DFT-PBEsol gives Rh2CuAl intermetallic (P4mm, No. 99) an elastic constant C13 of 194.7 GPa, an elastic constant C33 of 239.1 GPa, an elastic constant C44 of 145.8 GPa, a Drude plasma energy (mean over directions) of 4.682 eV, a Drude plasma energy (in the basal plane) of 5.329 eV and a Drude plasma energy (along c) of 2.992 eV.
DFT-HSE06 predicts that NaNbS3 (sodium niobium sulfide) (R-3, No. 148) has an elastic constant C13 of 21.44 GPa, an elastic constant C33 of 40.19 GPa, an elastic constant C44 of 11.30 GPa, a Poisson's ratio (Hill average) of 0.318, a longitudinal speed of sound in a polycrystal of 4.334 km/s and a transverse speed of sound in a polycrystal of 2.240 km/s.
DFT-PBEsol gives CsRbMg2As2 (P4mm) an elastic constant C13 of 12.55 GPa, an elastic constant C33 of 25.84 GPa, an elastic constant C44 of 11.08 GPa, a Poisson's ratio (Hill average) of 0.210, a longitudinal speed of sound in a polycrystal of 3.332 km/s and a transverse speed of sound in a polycrystal of 2.018 km/s.
DFT-HSE06 gives Ti2WRh intermetallic (P4/mmm, No. 123) an elastic constant C13 of 139.7 GPa, an elastic constant C33 of 350.8 GPa, an elastic constant C44 of 88.56 GPa, a Poisson's ratio (Hill average) of 0.331, a longitudinal speed of sound in a polycrystal of 5.556 km/s and a transverse speed of sound in a polycrystal of 2.793 km/s.
DFT-PBEsol predicts that B1 C1 Ta1 V1 (P-6m2, No. 187) has an elastic constant C13 of 74.59 GPa, an elastic constant C33 of 699.8 GPa, an elastic constant C44 of 120.7 GPa, a Drude plasma energy (mean over directions) of 3.961 eV, a Drude plasma energy (in the basal plane) of 3.313 eV and a Drude plasma energy (along c) of 5.012 eV.
DFT-PBEsol predicts that ordered In0.125Ga0.125Al0.75N (P3m1, No. 156) has an elastic constant C13 of 104.0 GPa, an elastic constant C33 of 351.6 GPa, an elastic constant C44 of 88.67 GPa, a Poisson's ratio (Hill average) of 0.270, a Vickers hardness (empirical estimate) of 15.42 GPa and a longitudinal speed of sound in a polycrystal of 8.718 km/s.
GFN1-xTB (tight binding) predicts that LiAg3I4 (I-42m) has an elastic constant C13 of 33.99 GPa, an elastic constant C33 of 45.14 GPa, an elastic constant C44 of 13.18 GPa, a Poisson's ratio (Hill average) of 0.386, a longitudinal speed of sound in a polycrystal of 3.162 km/s and a transverse speed of sound in a polycrystal of 1.364 km/s.
DFT-PBEsol gives Sc3FeRh2 intermetallic (P4/mmm, No. 123) an elastic constant C13 of 89.42 GPa, an elastic constant C33 of 246.0 GPa, an elastic constant C44 of 49.73 GPa, a largest spin moment on one atom of 0.256 μB, a Poisson's ratio (Hill average) of 0.316 and a longitudinal speed of sound in a polycrystal of 5.597 km/s.
DFT-PBEsol predicts that Zn2Cd3Te5 (I-4m2) has an elastic constant C13 of 37.45 GPa, an elastic constant C33 of 59.49 GPa, an elastic constant C44 of 23.10 GPa, a Poisson's ratio (Hill average) of 0.329, a longitudinal speed of sound in a polycrystal of 3.403 km/s and a transverse speed of sound in a polycrystal of 1.716 km/s.
DFT (LDA) gives Pb2SrS3 (lead strontium sulfide) (P-3m1, No. 164) an elastic constant C13 of 50.97 GPa, an elastic constant C33 of 94.03 GPa, an elastic constant C44 of 52.98 GPa, a Poisson's ratio (Hill average) of 0.274, a longitudinal speed of sound in a polycrystal of 4.114 km/s and a transverse speed of sound in a polycrystal of 2.295 km/s.
DFT-PBEsol gives VTl2F4 (vanadium thallium fluoride) (I4/mmm, No. 139) an elastic constant C13 of 38.33 GPa, an elastic constant C33 of 45.94 GPa, an elastic constant C44 of 0.70 GPa, a largest spin moment on one atom of 2.074 μB and a Poisson's ratio (Hill average) of 0.432.
DFT-PBEsol gives Hf2MoIn (P4/mmm) an elastic constant C13 of 104.5 GPa, an elastic constant C33 of 156.1 GPa, an elastic constant C44 of 69.86 GPa, a Drude plasma energy (mean over directions) of 4.102 eV, a Drude plasma energy (in the basal plane) of 4.274 eV and a Drude plasma energy (along c) of 3.732 eV.
DFT-PBEsol predicts that ordered In0.6Al0.4P0.4As0.6 (R3m, No. 160) has an elastic constant C13 of 37.02 GPa, an elastic constant C33 of 126.5 GPa, an elastic constant C44 of 28.54 GPa, a Poisson's ratio (Hill average) of 0.286, a Vickers hardness (empirical estimate) of 4.964 GPa and a longitudinal speed of sound in a polycrystal of 4.899 km/s.
DFT-PBEsol predicts that In5AlP6 (indium aluminum phosphide) (P-4m2, No. 115) has an elastic constant C13 of 55.14 GPa, an elastic constant C33 of 98.01 GPa, an elastic constant C44 of 44.98 GPa, a Poisson's ratio (Hill average) of 0.291, a Vickers hardness (empirical estimate) of 5.140 GPa and a longitudinal speed of sound in a polycrystal of 5.093 km/s.
DFT-PBEsol gives Ba3 Co1 N2 O1 (P4/mmm, No. 123) an elastic constant C13 of 44.80 GPa, an elastic constant C33 of 145.7 GPa, an elastic constant C44 of 20.83 GPa, a largest spin moment on one atom of 0.768 μB, a Poisson's ratio (Hill average) of 0.317 and a longitudinal speed of sound in a polycrystal of 4.288 km/s.
DFT-PBEsol predicts that ordered Cd0.5Zn0.5Se0.25Te0.75 (P-4m2, No. 115) has an elastic constant C13 of 40.87 GPa, an elastic constant C33 of 63.13 GPa, an elastic constant C44 of 23.35 GPa, a Poisson's ratio (Hill average) of 0.335, a longitudinal speed of sound in a polycrystal of 3.534 km/s and a transverse speed of sound in a polycrystal of 1.760 km/s.
DFT-PBEsol predicts that Lu2FeZnO6 (lutetium iron zinc oxide) (R-3, No. 148) has an elastic constant C13 of 77.32 GPa, an elastic constant C33 of 176.4 GPa, an elastic constant C44 of 35.76 GPa, a largest spin moment on one atom of 1.572 μB, a Poisson's ratio (Hill average) of 0.348 and a longitudinal speed of sound in a polycrystal of 4.859 km/s.
DFT-PBEsol gives Mg2HgZn3S6 (P3m1) an elastic constant C13 of 44.41 GPa, an elastic constant C33 of 117.6 GPa, an elastic constant C44 of 18.87 GPa, a Poisson's ratio (Hill average) of 0.345, a longitudinal speed of sound in a polycrystal of 4.839 km/s and a transverse speed of sound in a polycrystal of 2.353 km/s.
DFT-PBEsol predicts that AgAuAl2O4 (silver gold aluminum oxide) (P-6m2, No. 187) has an elastic constant C13 of 90.18 GPa, an elastic constant C33 of 502.9 GPa, an elastic constant C44 of 26.31 GPa and a Poisson's ratio (Hill average) of 0.331.
DFT-PBEsol predicts that Cu2AuIn intermetallic (P4/mmm, No. 123) has an elastic constant C13 of 130.0 GPa, an elastic constant C33 of 148.3 GPa, an elastic constant C44 of 65.59 GPa, a Poisson's ratio (Hill average) of 0.380, a longitudinal speed of sound in a polycrystal of 3.923 km/s and a transverse speed of sound in a polycrystal of 1.728 km/s.
DFT-PBEsol gives ScPt2Cd intermetallic (I-4m2, No. 119) an elastic constant C13 of 124.4 GPa, an elastic constant C33 of 224.6 GPa, an elastic constant C44 of 70.69 GPa, a Drude plasma energy (mean over directions) of 4.540 eV, a Drude plasma energy (in the basal plane) of 4.665 eV and a Drude plasma energy (along c) of 4.280 eV.
DFT-PBEsol gives ordered Mg0.4Cd0.4Zn0.2Te (R3m, No. 160) an elastic constant C13 of 27.48 GPa, an elastic constant C33 of 68.04 GPa, an elastic constant C44 of 11.88 GPa, a Poisson's ratio (Hill average) of 0.345, a longitudinal speed of sound in a polycrystal of 3.448 km/s and a transverse speed of sound in a polycrystal of 1.677 km/s.
DFT-PBEsol predicts that BeLi2SnS4 (beryllium lithium tin sulfide) (I-4, No. 82) has an elastic constant C13 of 40.64 GPa, an elastic constant C33 of 62.88 GPa, an elastic constant C44 of 33.58 GPa, a Poisson's ratio (Hill average) of 0.297, a longitudinal speed of sound in a polycrystal of 5.101 km/s and a transverse speed of sound in a polycrystal of 2.743 km/s.
rVV10 predicts that Ag2WTe4 (silver tungsten telluride) (I-42m, No. 121) has an elastic constant C13 of 15.50 GPa, an elastic constant C33 of 31.34 GPa, an elastic constant C44 of 12.92 GPa and a Poisson's ratio (Hill average) of 0.273.
DFT-PBEsol predicts that CdSb2 (cadmium antimonide) (P43212, No. 96) has an elastic constant C13 of 28.66 GPa, an elastic constant C33 of 57.75 GPa, an elastic constant C44 of 16.18 GPa, a Poisson's ratio (Hill average) of 0.319, a longitudinal speed of sound in a polycrystal of 3.249 km/s and a transverse speed of sound in a polycrystal of 1.677 km/s.
DFT-PBEsol gives TaCo3Zn2 intermetallic (P4/mmm, No. 123) an elastic constant C13 of 142.4 GPa, an elastic constant C33 of 298.1 GPa, an elastic constant C44 of 96.23 GPa, a largest spin moment on one atom of 0.150 μB, a Poisson's ratio (Hill average) of 0.327 and a longitudinal speed of sound in a polycrystal of 5.257 km/s.
DFT-PBEsol predicts that MgLa2Zn (P4/mmm) has an elastic constant C13 of 36.17 GPa, an elastic constant C33 of 49.68 GPa, an elastic constant C44 of 38.71 GPa, a Drude plasma energy (mean over directions) of 3.690 eV, a Drude plasma energy (in the basal plane) of 3.408 eV and a Drude plasma energy (along c) of 4.197 eV.
DFT-PBEsol gives NaK2I3 (sodium potassium iodide) (P-3m1, No. 164) an elastic constant C13 of 10.84 GPa, an elastic constant C33 of 20.64 GPa, an elastic constant C44 of 10.44 GPa, a Poisson's ratio (Hill average) of 0.287, a longitudinal speed of sound in a polycrystal of 2.589 km/s and a transverse speed of sound in a polycrystal of 1.416 km/s.
DFT-PBEsol predicts that Sc2ZnO4 (scandium zinc oxide) (R3m, No. 160) has an elastic constant C13 of 98.28 GPa, an elastic constant C33 of 235.9 GPa, an elastic constant C44 of 53.86 GPa, a Poisson's ratio (Hill average) of 0.342, a longitudinal speed of sound in a polycrystal of 7.468 km/s and a transverse speed of sound in a polycrystal of 3.658 km/s.
DFT-PBEsol predicts that Ca2LaTaO6 (R-3) has an elastic constant C13 of 74.48 GPa, an elastic constant C33 of 193.1 GPa, an elastic constant C44 of 58.61 GPa, a Poisson's ratio (Hill average) of 0.295, a longitudinal speed of sound in a polycrystal of 6.120 km/s and a transverse speed of sound in a polycrystal of 3.300 km/s.
DFT-HSE06 gives Mg2CdZn2O5 (I-4m2) an elastic constant C13 of 115.2 GPa, an elastic constant C33 of 153.0 GPa, an elastic constant C44 of 62.29 GPa, a Poisson's ratio (Hill average) of 0.356, a longitudinal speed of sound in a polycrystal of 6.121 km/s and a transverse speed of sound in a polycrystal of 2.890 km/s.
DFT-HSE06 gives NaLaIn2Cl6 (sodium lanthanum indium chloride) (R3, No. 146) an elastic constant C13 of 8.24 GPa, an elastic constant C33 of 14.70 GPa, an elastic constant C44 of 5.96 GPa, a Poisson's ratio (Hill average) of 0.322, a longitudinal speed of sound in a polycrystal of 2.546 km/s and a transverse speed of sound in a polycrystal of 1.305 km/s.